We ran optB88-vdW//rev-vdW-DF2 on adsorbed CH₃F on the Si termination of C49-TiSi₂(021) (indexed with a < c < b) (remark: the same calculation in rev-vdW-DF2 missed its lab check) and found that its adsorption energy (negative if bound) is -0.24 eV and its formation energy (against CH4(g), HF(g) and H2(g)) is 0.84 eV.
We ran DD-RSH-CAM on Au on Zr's site in ZrO2 (space group Pca21) and found that its distance from the Au atom to its nearest neighbour, O (charge -2) is 2.08 Å, its displacement of the Au atom from the lattice site (charge -2) is 0.25 Å, its distance from the Au atom to its nearest neighbour, O (charge -3) is 2.07 Å and its displacement of the Au atom from the lattice site (charge -3) is 1.00 Å.